Relaxed structures from a DFT study of interstitial C near the interface of SiO2 on 4H-SiC(1-100)

They can include metastable forms and reference structures, such as a clean host or a free molecule. Learned potentials proposed many of the starting structures, and made any amorphous part.

A periodic cell (C81H4O69Si112), relaxed in r2SCAN:
266
Lattice="12.3112 0 0 0 10.0772 0 -0.1149 0.7693 25.09" pbc="T T T"
Si 7.617 5.17 0.179
Si 4.527 5.271 0.182
C 7.754 7.078 0.197
C 1.495 7.165 0.24
C 4.596 7.174 0.165
H 3.022 10.025 0.221
Si 10.766 5.141 0.341
Si 1.49 5.283 0.323
C 10.751 7.034 0.371
Si 6.15 7.776 1.048
Si 6.08 2.701 1.143
Si 3.034 2.778 1.137
C 9.159 4.535 1.103
C 6.076 4.583 1.061
Si 3.054 7.757 1.144
C 9.198 9.65 1.074
C 6.135 9.659 1.139
Si 0.019 2.659 1.177
Si 9.189 2.688 1.194
C -0.001 4.537 1.184
C 3.039 4.668 1.197
Si 9.217 7.749 1.179
Si 12.297 7.756 1.183
C 3.037 9.623 1.239
C 12.282 9.637 1.205
Si 4.587 0.197 2.045
Si 7.66 0.195 2.014
C 4.552 2.099 2.025
C 7.638 2.087 2.035
C 10.751 2.078 2.045
Si 1.516 0.191 2.088
Si 10.739 0.185 2.056
C 1.544 2.085 2.063
Si 6.11 5.223 2.877
Si 9.184 5.209 2.9
C 3.054 7.134 2.929
C 6.146 7.122 2.851
C 9.21 7.111 2.933
C 12.293 7.102 2.944
Si 3.049 5.248 2.957
Si 12.29 5.203 2.953
Si 1.521 2.709 3.834
Si 4.573 2.711 3.809
Si 7.655 2.704 3.809
Si 10.744 2.702 3.82
C 4.589 4.601 3.813
C 7.649 4.594 3.79
C 10.729 4.59 3.808
Si 1.516 7.745 3.836
Si 7.665 7.741 3.796
Si 10.749 7.732 3.825
Si 4.604 7.753 3.789
C 4.595 9.639 3.821
C 7.675 9.63 3.797
C 10.734 9.622 3.822
C 1.514 4.597 3.851
C 1.504 9.632 3.851
Si 3.053 0.185 4.718
Si 6.135 0.187 4.694
Si 9.201 0.183 4.708
Si 12.276 0.185 4.721
C 3.049 2.081 4.716
C 6.122 2.081 4.685
C 9.202 2.08 4.702
C 12.279 2.082 4.709
Si 1.507 5.227 5.624
Si 4.59 5.228 5.588
Si 7.661 5.228 5.577
Si 10.736 5.225 5.591
C 1.512 7.12 5.616
C 4.598 7.124 5.577
C 7.669 7.122 5.577
C 10.747 7.118 5.601
Si 3.045 2.707 6.482
Si 6.129 2.705 6.457
Si 9.209 2.707 6.483
Si 12.273 2.708 6.485
C 3.054 4.597 6.501
C 6.124 4.593 6.463
C 9.204 4.596 6.476
C 12.266 4.597 6.498
Si 3.06 7.743 6.489
Si 6.136 7.747 6.47
Si 9.207 7.746 6.482
Si 12.278 7.743 6.503
C 3.048 9.631 6.491
C 6.138 9.634 6.471
C 9.212 9.634 6.486
C 12.274 9.631 6.496
C 4.594 2.079 7.33
C 1.494 2.081 7.362
C 7.667 2.082 7.351
C 10.746 2.09 7.395
Si 1.503 10.263 7.378
Si 4.595 10.261 7.355
Si 7.674 10.265 7.366
Si 10.746 10.268 7.392
Si 6.124 5.226 8.234
C 6.145 7.119 8.242
Si 3.054 5.224 8.287
Si 9.208 5.23 8.26
Si 12.26 5.227 8.284
C -0.039 7.12 8.289
C 3.062 7.118 8.275
C 9.211 7.124 8.262
Si 1.486 2.7 9.133
Si 4.596 2.706 9.084
Si 7.665 2.709 9.123
C 7.657 4.597 9.098
Si 4.623 7.734 9.145
C 4.599 9.618 9.123
C 7.682 9.636 9.142
Si 10.749 2.715 9.187
C 1.488 4.59 9.153
C 4.61 4.596 9.17
C 10.726 4.607 9.211
Si 1.512 7.745 9.157
Si 7.676 7.75 9.15
Si 10.729 7.751 9.184
C 1.499 9.631 9.158
C 10.754 9.64 9.174
C 3.053 2.05 9.917
C 6.112 2.072 9.963
C 9.195 2.082 10.024
Si 3.061 10.229 10.01
Si 6.131 10.266 9.996
Si 9.216 10.276 10.049
C -0.017 2.1 10.112
Si -0.025 10.273 10.087
Si 7.647 5.237 10.847
Si 1.483 5.237 10.923
C 1.518 7.128 10.936
C 4.664 7.115 10.932
C 7.681 7.136 10.936
Si 4.648 5.222 10.985
Si 10.718 5.26 11.021
C 10.711 7.153 10.994
Si 3.036 2.701 11.618
Si 6.068 2.678 11.717
C 3.033 4.59 11.749
Si 9.209 2.688 11.798
C 9.121 4.564 11.778
Si 3.11 7.7 11.78
Si -0.031 7.766 11.813
Si 6.175 7.803 11.833
C 3.075 9.571 11.795
C 6.139 9.677 11.764
C 9.221 9.696 11.839
Si -0.016 2.756 11.933
C 6.207 4.552 11.86
C -0.046 4.651 11.932
Si 9.175 7.819 11.877
C -0.02 9.629 11.885
C 4.516 2.092 12.597
C 7.604 2.119 12.635
C 1.611 2.048 12.655
C 10.733 2.089 12.721
Si 1.569 10.22 12.695
Si 4.592 10.278 12.656
Si 7.649 10.33 12.677
Si 10.761 10.293 12.795
O 8.697 4.947 13.15
O 3.279 6.931 13.238
O 12.236 7.108 13.316
Si 7.153 4.451 13.527
Si 2.988 5.338 13.458
O 6.383 7.495 13.461
O 8.974 7.563 13.51
Si 0.077 5.51 13.619
H 10.663 2.48 13.746
O 7.308 2.838 13.889
O 2.122 2.522 13.956
Si 3.766 2.776 14.133
H 4.628 9.819 14.06
O 1.56 5.249 14.199
O 1.731 9.702 14.222
O 7.61 9.721 14.192
O 4.003 4.405 14.33
Si 7.655 8.091 14.339
O 10.823 9.827 14.367
O 11.376 5.093 14.804
O 6.642 5.128 14.865
O 4.2 2.083 15.5
Si 1.762 8.998 15.676
O 2.791 7.737 15.779
O 7.648 7.813 15.931
Si 11.186 9.414 15.897
O 0.235 8.523 15.969
Si 11.331 4.694 16.372
Si 6.112 5.169 16.389
O 11.011 3.108 16.462
O 5.083 6.422 16.465
O 9.953 8.676 16.602
O 2.28 10.11 16.75
O 11.512 0.625 16.8
Si 4.196 2.849 16.929
Si 3.997 7.535 16.861
O 5.487 3.793 16.966
O 2.955 3.874 17.099
O 0.45 4.942 17.133
O 10.127 5.477 17.093
O 4.624 9.041 17.113
Si 8.5 8.363 17.239
O 7.428 5.275 17.269
Si 11.694 2.044 17.472
O 0.936 2.433 17.707
Si 3.58 10.162 17.733
Si 1.529 3.938 17.838
O 4.165 1.585 17.948
O 7.774 9.661 17.939
Si 8.802 5.551 18.021
O 3.299 7.106 18.265
O 8.667 7.16 18.351
O 11.035 2.155 18.935
O 8.902 4.388 19.162
O 3.162 9.607 19.199
O 1.793 4.344 19.378
Si 8.012 10.234 19.477
Si 3.314 8.036 19.597
O 9.583 9.813 19.606
O 7.897 1.816 19.739
Si 8.552 3.263 20.315
O 4.762 7.827 20.273
O 11.669 8.154 20.304
O 7.016 9.325 20.433
Si 11.272 2.166 20.538
O 2.037 7.612 20.462
Si 10.665 9.378 20.719
Si 1.194 4.342 20.879
O 0.197 3.078 21.029
O 11.532 10.717 21.038
O 9.9 2.808 21.101
O 0.366 5.734 21.074
Si 0.568 7.345 21.061
Si 6.104 8.139 21.112
O 6.897 6.726 21.293
O 7.767 4.208 21.422
O 2.431 4.148 21.946
O 9.685 8.952 21.922
Si 7.77 5.662 22.166
O 9.215 6.426 22.385
O 0.527 7.926 22.563
O 5.579 8.535 22.593
C 7.087 1.125 23.029
O 2.93 8.704 23.023
O 8.366 0.987 23.112
Si 9.367 7.903 23.069
Si 2.745 4.504 23.493
Si 1.422 8.725 23.627
Si 4.41 8.904 23.631
O 7.277 5.463 23.713
O 0.973 10.306 23.724
O 4.095 5.415 23.759
O 10.752 0.898 23.873
O 1.462 5.423 23.91
O 7.998 8.312 23.911
O 4.581 10.51 23.897
H 10.73 5.495 24.021
O 10.639 8.144 24.051
Si 5.921 1.139 24.507
Si 9.306 1.202 24.498
Si 12.193 1.054 24.591
O 2.862 3.263 24.579
O 5.85 2.766 24.748
O 0.041 2.679 24.788
O 9.089 2.792 24.778

A periodic cell (C81H4O69Si112), relaxed in r2SCAN:
266
Lattice="12.3112 0 0 0 10.0772 0 -0.1149 0.7693 25.09" pbc="T T T"
Si 4.652 5.24 0.067
C 4.664 7.163 0.116
C 1.538 7.159 0.231
H 3.084 10.009 0.177
Si 1.524 5.267 0.321
C 7.777 7.013 0.292
C 10.748 7.001 0.329
Si 10.772 5.112 0.373
Si 7.689 5.118 0.461
Si 3.061 2.764 1.118
C 6.093 4.523 1.14
Si -0.002 7.735 1.143
Si 3.108 7.729 1.113
Si 6.182 7.733 1.088
Si 0.022 2.632 1.173
Si 6.133 2.648 1.18
C 0.022 4.519 1.186
C 3.101 4.656 1.154
Si 9.254 7.733 1.217
C 3.085 9.6 1.197
C 6.204 9.62 1.178
C 9.235 9.624 1.202
C 12.274 9.614 1.194
Si 9.235 2.659 1.277
C 9.237 4.505 1.262
Si 1.54 0.169 2.042
Si 4.624 0.173 2.033
C 1.566 2.065 2.039
C 4.578 2.067 2.017
Si 7.702 0.157 2.109
Si 10.77 0.159 2.111
C 7.674 2.051 2.099
C 10.793 2.05 2.101
Si 3.088 5.224 2.927
Si 6.121 5.187 2.929
C -0.005 7.083 2.921
C 3.091 7.114 2.91
C 6.168 7.088 2.885
Si 0.004 5.182 2.958
Si 9.239 5.19 2.999
C 9.241 7.087 2.972
Si 1.548 2.688 3.822
Si 4.597 2.685 3.811
C 1.55 4.579 3.839
C 4.602 4.574 3.834
C 7.675 4.574 3.841
Si 1.543 7.725 3.809
Si 4.626 7.73 3.798
Si 7.691 7.713 3.83
Si 10.783 7.715 3.846
C 1.534 9.613 3.822
C 4.625 9.618 3.815
Si 7.684 2.685 3.855
Si 10.783 2.682 3.86
C 10.781 4.569 3.865
C 7.7 9.6 3.863
C 10.773 9.601 3.867
Si 0.006 0.166 4.73
Si 3.077 0.164 4.705
Si 6.152 0.167 4.718
Si 9.236 0.163 4.745
C 0.01 2.062 4.727
C 3.072 2.06 4.712
C 6.14 2.061 4.706
C 9.235 2.061 4.736
Si 1.537 5.211 5.617
Si 4.609 5.21 5.601
Si 7.685 5.209 5.615
Si 10.775 5.21 5.628
C 1.537 7.105 5.601
C 4.621 7.106 5.585
C 7.694 7.101 5.606
C 10.777 7.1 5.62
Si -0.003 2.694 6.498
Si 3.069 2.691 6.481
Si 6.149 2.69 6.473
Si 9.237 2.693 6.507
C -0.006 4.582 6.517
C 3.076 4.581 6.508
C 6.143 4.578 6.484
C 9.233 4.582 6.504
Si -0.001 7.73 6.507
Si 3.081 7.728 6.485
Si 6.157 7.731 6.483
Si 9.235 7.73 6.5
C -0.001 9.617 6.504
C 3.073 9.616 6.484
C 6.157 9.618 6.489
C 9.239 9.618 6.512
C 4.613 2.066 7.339
C 1.526 2.067 7.37
C 7.689 2.069 7.367
C 10.778 2.077 7.407
Si 4.614 10.248 7.36
Si 1.534 10.251 7.379
Si 7.696 10.252 7.379
Si 10.777 10.255 7.399
Si 6.144 5.215 8.249
Si -0.021 5.218 8.295
Si 3.077 5.214 8.29
Si 9.232 5.22 8.279
C -0.012 7.111 8.294
C 3.083 7.108 8.274
C 6.166 7.107 8.253
C 9.234 7.112 8.277
Si 1.513 2.691 9.136
Si 4.617 2.699 9.091
Si 7.686 2.702 9.135
C 7.678 4.589 9.115
Si 4.643 7.725 9.146
C 4.62 9.609 9.125
Si 10.775 2.708 9.195
C 1.517 4.581 9.159
C 4.63 4.587 9.179
C 10.751 4.599 9.223
Si 1.537 7.738 9.159
Si 7.697 7.742 9.157
Si 10.754 7.743 9.187
C 1.527 9.623 9.157
C 7.701 9.627 9.151
C 10.776 9.631 9.175
C 3.078 2.043 9.925
C 6.132 2.067 9.974
C 9.218 2.078 10.034
Si 3.086 10.223 10.008
Si 6.149 10.26 10.002
Si 9.237 10.271 10.048
C 0.009 2.092 10.111
Si -0.003 10.266 10.075
Si 1.51 5.233 10.92
Si 7.666 5.233 10.861
C 1.541 7.124 10.938
C 4.683 7.111 10.932
C 7.7 7.132 10.941
Si 4.668 5.218 10.99
Si 10.738 5.257 11.028
C 10.733 7.149 10.996
Si 3.06 2.701 11.621
Si 6.087 2.677 11.728
Si 9.228 2.69 11.807
C 3.056 4.589 11.753
C 9.138 4.566 11.797
Si 3.131 7.699 11.779
Si -0.01 7.763 11.812
Si 6.191 7.8 11.829
C 3.097 9.569 11.788
C 6.155 9.675 11.77
C 9.238 9.694 11.835
Si 0.007 2.756 11.925
C -0.018 4.648 11.917
C 6.223 4.55 11.873
Si 9.197 7.817 11.873
C -0.005 9.626 11.861
C 1.631 2.053 12.645
C 4.535 2.09 12.61
C 7.623 2.119 12.647
C 10.758 2.091 12.714
Si 1.579 10.228 12.651
Si 4.607 10.276 12.66
Si 7.668 10.33 12.677
Si 10.782 10.297 12.771
O 8.704 4.944 13.171
O 3.306 6.931 13.236
O -0.056 7.1 13.314
Si 7.158 4.452 13.548
Si 3.01 5.341 13.456
O 6.398 7.483 13.455
O 8.995 7.559 13.504
Si 0.106 5.498 13.595
H 10.695 2.47 13.743
O 7.319 2.836 13.903
O 2.136 2.507 13.955
Si 3.776 2.777 14.141
H 4.632 9.815 14.065
O 1.582 5.252 14.197
O 1.694 9.696 14.165
O 7.628 9.713 14.188
O 4.016 4.407 14.336
Si 7.671 8.082 14.32
O 10.844 9.833 14.337
O 11.393 5.021 14.738
O 6.631 5.123 14.89
O 4.197 2.118 15.529
Si 1.75 9.037 15.623
O 2.797 7.798 15.719
O 7.654 7.796 15.909
Si 11.196 9.444 15.869
O 0.239 8.551 15.967
Si 11.292 4.711 16.319
Si 6.071 5.212 16.405
O 10.928 3.144 16.507
O 5.048 6.473 16.481
O 9.955 8.715 16.558
O 2.267 10.213 16.62
O 11.503 0.666 16.758
O 10.069 5.573 16.903
Si 3.943 7.578 16.854
Si 4.147 2.898 16.951
O 5.43 3.853 17.007
O 2.893 3.908 17.118
O 0.389 4.976 17.113
Si 8.508 8.395 17.187
O 4.553 9.081 17.175
O 7.371 5.332 17.311
Si 11.635 2.064 17.483
O 0.865 2.477 17.734
Si 3.482 10.23 17.697
Si 1.459 3.981 17.846
O 7.763 9.704 17.835
Si 8.813 5.618 17.919
O 4.101 1.631 17.97
O 3.131 7.143 18.195
O 8.705 7.211 18.305
O 10.956 2.091 18.94
O 9.044 4.422 19.005
O 2.869 9.681 19.094
O 1.684 4.395 19.391
Si 7.917 10.323 19.355
O 7.831 1.91 19.536
Si 3.077 8.12 19.494
O 9.442 9.835 19.647
Si 8.503 3.335 20.111
O 4.54 8.026 20.139
O 6.785 9.57 20.285
O 1.83 7.662 20.373
Si 11.14 2.182 20.547
O 11.462 8.163 20.497
O 6.816 6.912 20.666
Si 10.466 9.421 20.824
Si 1.081 4.353 20.892
Si 5.947 8.278 20.857
O 9.744 2.849 21.043
O 0.063 3.101 21.018
O 7.571 4.322 21.047
O 11.35 0.677 21.122
O 0.26 5.745 21.122
Si 0.438 7.359 21.118
Si 7.514 5.838 21.661
O 2.321 4.102 21.94
O 9.428 9.066 22.01
O 8.963 6.509 22.12
O 5.54 8.39 22.417
O 0.601 7.898 22.618
Si 9.197 7.856 23.032
O 2.981 8.928 23.088
C 6.695 5.802 23.391
Si 2.677 4.447 23.485
Si 1.455 8.778 23.645
Si 4.536 8.903 23.569
O 4.037 5.342 23.703
O 0.822 10.297 23.695
O 5.011 10.473 23.738
O 10.534 0.836 23.914
O 7.692 0.858 23.89
O 1.414 5.378 23.918
O 7.847 8.071 23.948
O 7.669 5.171 24.022
O 10.508 8.026 23.984
H 10.619 5.434 24.057
Si 12.027 1.023 24.574
Si 6.21 1.084 24.576
Si 9.114 1.181 24.629
O 2.838 3.207 24.566
O -0.067 2.643 24.778
O 6.004 2.698 24.776
O 9.126 2.8 24.859

A periodic cell (C81H4O69Si112), relaxed in r2SCAN:
266
Lattice="12.3112 0 0 0 10.0772 0 -0.1149 0.7693 25.09" pbc="T T T"
Si 7.63 5.158 0.188
Si 4.539 5.283 0.164
C 7.763 7.071 0.213
C 1.496 7.18 0.245
C 4.614 7.209 0.16
H 3.041 10.027 0.204
Si 1.484 5.288 0.316
Si 10.752 5.141 0.354
C 10.747 7.033 0.375
C 6.079 4.532 1.02
Si 6.11 2.581 1.055
Si 3.036 2.776 1.122
C 9.158 4.543 1.14
Si 3.06 7.755 1.143
Si 6.169 7.775 1.067
Si 12.298 2.648 1.165
Si 9.196 2.701 1.248
C 12.304 4.533 1.178
C 3.044 4.674 1.181
Si 9.218 7.754 1.205
Si 12.285 7.756 1.19
C 3.038 9.618 1.222
C 6.166 9.648 1.225
C 9.188 9.648 1.191
C 12.23 9.635 1.201
C 1.533 2.083 2.031
C 4.551 2.077 1.998
Si 1.496 0.189 2.052
Si 4.583 0.182 2.061
Si 7.674 0.172 2.125
Si 10.722 0.181 2.107
C 7.651 2.064 2.076
C 10.751 2.076 2.086
Si 3.051 5.24 2.949
Si 6.114 5.183 2.861
Si 9.185 5.207 2.924
C 3.057 7.127 2.928
C 6.153 7.093 2.857
C 12.289 7.095 2.95
Si 12.286 5.194 2.954
C 9.213 7.102 2.957
Si 1.518 2.698 3.82
Si 4.579 2.696 3.791
Si 7.652 2.693 3.83
Si 10.746 2.696 3.847
C 1.516 4.588 3.845
C 4.59 4.584 3.804
C 7.648 4.58 3.803
C 10.732 4.584 3.825
Si 1.516 7.739 3.832
Si 4.608 7.734 3.793
Si 7.666 7.719 3.821
Si 10.751 7.725 3.846
C 1.499 9.627 3.832
C 4.592 9.622 3.833
C 7.674 9.606 3.873
C 10.737 9.614 3.864
Si 3.046 0.173 4.714
Si 6.126 0.173 4.723
Si 12.281 0.176 4.733
C 3.05 2.069 4.702
C 6.115 2.067 4.695
C 9.202 2.069 4.726
C 12.287 2.074 4.719
Si 9.207 0.171 4.751
Si 1.508 5.217 5.621
Si 4.592 5.213 5.585
Si 7.659 5.213 5.59
Si 10.739 5.217 5.604
C 1.513 7.112 5.616
C 4.601 7.109 5.581
C 7.67 7.104 5.599
C 10.748 7.107 5.619
Si 3.045 2.695 6.476
Si 6.125 2.692 6.465
Si 9.209 2.696 6.499
Si 12.279 2.698 6.493
C 3.055 4.585 6.499
C 6.122 4.579 6.471
C 9.205 4.585 6.489
C 12.271 4.588 6.505
Si -0.03 7.734 6.512
Si 3.06 7.731 6.491
Si 6.135 7.733 6.483
Si 9.209 7.733 6.5
C -0.03 9.622 6.508
C 3.045 9.62 6.493
C 6.132 9.621 6.495
C 9.215 9.621 6.519
C 4.589 2.068 7.336
C 1.499 2.071 7.367
C 7.664 2.07 7.363
C 10.751 2.08 7.406
Si 4.589 10.249 7.366
Si 1.506 10.253 7.387
Si 7.672 10.253 7.384
Si 10.752 10.257 7.408
Si 6.123 5.214 8.241
Si 3.056 5.214 8.288
Si 9.208 5.219 8.271
Si 12.263 5.218 8.29
C -0.037 7.111 8.298
C 3.062 7.108 8.279
C 6.145 7.107 8.254
C 9.211 7.112 8.279
Si 1.489 2.69 9.137
Si 4.594 2.696 9.089
Si 7.664 2.699 9.132
C 7.656 4.587 9.107
C 4.596 9.607 9.134
Si 10.752 2.706 9.196
C 1.491 4.58 9.158
C 4.609 4.585 9.176
C 10.728 4.598 9.219
Si 1.515 7.735 9.164
Si 4.622 7.723 9.153
Si 7.676 7.74 9.163
Si 10.731 7.741 9.195
C 1.502 9.622 9.167
C 7.68 9.625 9.158
C 10.757 9.63 9.188
C 3.053 2.04 9.925
C 6.11 2.062 9.97
C 9.196 2.072 10.032
Si 3.061 10.22 10.02
Si 6.129 10.256 10.007
C -0.014 2.091 10.119
Si -0.023 10.264 10.096
Si 9.217 10.266 10.059
Si 1.485 5.229 10.926
Si 7.648 5.228 10.855
C 1.52 7.12 10.943
C 4.665 7.106 10.941
C 7.681 7.126 10.949
Si 4.649 5.213 10.991
Si 10.72 5.251 11.028
C 10.713 7.144 11.006
Si 3.037 2.693 11.622
Si 6.068 2.67 11.723
Si 9.21 2.68 11.805
C 3.034 4.582 11.756
C 9.123 4.556 11.784
Si 3.111 7.691 11.788
Si -0.029 7.758 11.821
Si 6.174 7.795 11.844
C 3.075 9.562 11.806
C 6.138 9.669 11.775
Si -0.014 2.749 11.938
C 6.207 4.543 11.868
C -0.043 4.644 11.936
Si 9.176 7.81 11.889
C -0.019 9.621 11.894
C 9.221 9.687 11.85
C 4.517 2.083 12.601
C 7.604 2.111 12.642
C 1.613 2.043 12.661
C 10.735 2.083 12.727
Si 1.569 10.215 12.7
Si 4.592 10.27 12.665
Si 7.649 10.323 12.685
Si 10.762 10.287 12.801
O 8.699 4.939 13.157
O 3.28 6.923 13.245
O 12.243 7.1 13.325
Si 7.156 4.444 13.533
Si 2.99 5.33 13.463
O 6.382 7.489 13.474
O 8.973 7.557 13.523
Si 0.082 5.501 13.621
H 10.665 2.474 13.752
O 7.309 2.83 13.897
O 2.126 2.515 13.962
Si 3.77 2.77 14.134
H 4.625 9.815 14.071
O 1.562 5.239 14.206
O 1.722 9.706 14.23
O 7.609 9.717 14.201
O 4.009 4.399 14.333
Si 7.654 8.087 14.349
O 10.823 9.825 14.375
O 11.376 5.08 14.8
O 6.655 5.122 14.877
O 4.211 2.081 15.5
Si 1.757 9.001 15.68
O 2.788 7.742 15.77
O 7.647 7.817 15.945
Si 11.186 9.419 15.905
O 0.233 8.525 15.982
Si 11.325 4.698 16.37
Si 6.111 5.173 16.395
O 10.997 3.115 16.478
O 5.082 6.426 16.457
O 9.953 8.685 16.613
O 11.511 0.632 16.804
Si 3.996 7.54 16.849
O 2.277 10.112 16.754
Si 4.194 2.853 16.924
O 5.482 3.801 16.976
O 2.947 3.873 17.083
O 0.442 4.948 17.132
O 10.119 5.494 17.075
O 4.624 9.046 17.103
Si 8.501 8.37 17.248
O 7.417 5.284 17.292
Si 11.687 2.049 17.482
O 0.927 2.442 17.718
Si 3.583 10.167 17.727
Si 1.527 3.945 17.831
O 4.162 1.591 17.944
Si 8.804 5.563 18.016
O 7.779 9.668 17.957
O 3.29 7.112 18.249
O 8.671 7.168 18.36
O 11.026 2.153 18.946
O 8.93 4.395 19.151
O 3.175 9.614 19.196
O 1.807 4.359 19.367
Si 8.027 10.241 19.49
Si 3.336 8.041 19.58
O 9.597 9.816 19.62
O 7.91 1.825 19.768
O 4.802 7.826 20.212
Si 8.576 3.285 20.311
O 11.686 8.182 20.373
Si 11.279 2.183 20.546
O 2.075 7.624 20.472
O 7.019 9.365 20.465
Si 10.666 9.402 20.757
O 4.99 2.11 20.897
Si 1.202 4.362 20.866
O 0.205 3.1 21.015
O 11.531 0.667 21.067
O 9.907 2.825 21.117
O 0.38 5.755 21.06
Si 0.607 7.361 21.082
Si 6.106 8.15 21.106
O 6.904 6.743 21.3
O 7.776 4.229 21.407
C 5.032 2.685 21.863
O 2.437 4.165 21.932
O 9.66 9.015 21.955
Si 7.798 5.685 22.161
O 9.238 6.461 22.345
O 0.643 7.9 22.591
O 5.519 8.531 22.558
Si 9.374 7.921 23.076
O 2.943 9.032 23.145
Si 2.752 4.513 23.483
O 4.093 5.439 23.739
O 7.33 5.458 23.71
Si 1.412 8.809 23.661
Si 4.479 9.038 23.665
O 0.741 10.308 23.69
O 10.46 0.878 23.905
O 7.57 1.03 23.932
O 1.456 5.408 23.909
O 8.003 8.278 23.92
O 4.909 10.625 23.873
H 10.687 5.493 24.033
O 10.659 8.133 24.048
Si 11.958 1.037 24.573
Si 9.042 1.233 24.626
O 2.891 3.263 24.558
Si 6.119 1.288 24.702
O -0.102 2.654 24.773
O 9.098 2.857 24.828
